AM05 run on MnAu2Ga (space group Fm-3m) finished: magnetic moment per atom = 1.01 μB per atom
HSE06+D3(BJ) run on V2ReS4Se2 (space group P3m1, no. 156) finished: magnetic moment per atom = 0.33 μB per atom
LAK run on Pb2FeBiO6 (space group Fm-3m, no. 225), fixed Ba2FeBiO6 cell finished: magnetic moment per atom = 0.31 μB per atom
WC run on NpAsTe (space group P4/nmm, no. 129) finished: magnetic moment per atom = 1.19 μB per atom
WC run on Cr4AgHgSe8 (space group F-43m, no. 216), moments at tetrahedral angles finished: magnetic moment per atom = 0.00 μB per atom
DFT (PBEsol) run on calcite-type FeBO3 (space group R-3c, no. 167), under uniaxial strain of +2% in the [0001] direction finished: magnetic moment per atom = 0.00 μB per atom
HSE06 hybrid DFT run on TiFe2Zn (space group P4/mmm, no. 123) (remark: doubtful) finished: magnetic moment per atom = 0.84 μB per atom
HISS run on NpRh2Ge2 (space group I4/mmm, no. 139) finished: magnetic moment per atom = 0.85 μB per atom
DFT (PBEsol) run on Na2AuCoO4 (space group Pm, no. 6) finished: magnetic moment per atom = 0.00 μB per atom
OFR2 run on FeNi7B4 (space group Cmm2, no. 35) finished: magnetic moment per atom = 0.18 μB per atom
mBEEF run on Fe10Ga5Si (space group Immm, no. 71) finished: magnetic moment per atom = 1.41 μB per atom
DFT-LDA run on NbMo2Se4Te2 (space group P-6m2) finished: magnetic moment per atom = 0.00 μB per atom
r²SCAN+rVV10 run on Fe2Co3Pt (space group P-3m1, no. 164), under uniaxial strain of +2.4% in the [0001] direction finished: magnetic moment per atom = 1.90 μB per atom
HSE06 hybrid DFT run on CrCo (space group Pm-3m, no. 221) (remark: doubtful) finished: magnetic moment per atom = 1.56 μB per atom
HSE03 run on HfZrIr2Co2In2 (space group P-4m2, no. 115), -0.8% equibiaxial strain in (001) finished: magnetic moment per atom = 0.26 μB per atom
HSE12s run on FeAu7 (space group I4/mmm) finished: magnetic moment per atom = 0.00 μB per atom
PBEsol+SOC run on BaFeSbO6 (space group P312, no. 149), AFM stacking of FM (0001) layers finished: magnetic moment per atom = 0.00 μB per atom
BEEF-vdW run on Fe4CoAl5 (space group P4/mmm, no. 123) finished: magnetic moment per atom = 0.26 μB per atom
HSE06 hybrid DFT run on Co2InAg3Ru4 (space group Amm2, no. 38), fixed Co2InAg3Cu4 cell finished: magnetic moment per atom = 1.13 μB per atom
r2SCAN meta-GGA run on inverse spinel NiGa2O4 (space group Imma, no. 74) finished: magnetic moment per atom = 0.29 μB per atom
WC run on bunsenite (NiO), (001) biaxial strain, ε∥ = +1.6%, ε⊥ = 0 (remark: not the ground state) finished: magnetic moment per atom = 0.84 μB per atom
HSE06 hybrid DFT run on Al2Co5Ni (space group I4/mmm), on the lattice of Fe2Co5Ni finished: magnetic moment per atom = 1.05 μB per atom
r2SCAN meta-GGA run on CdLa2MnO6 (space group R3), R3 order with 43% unlike pairs finished: magnetic moment per atom = 0.30 μB per atom
r2SCAN meta-GGA run on HfMn3Ga8 (space group P3m1), at 3 GPa finished: magnetic moment per atom = 0.91 μB per atom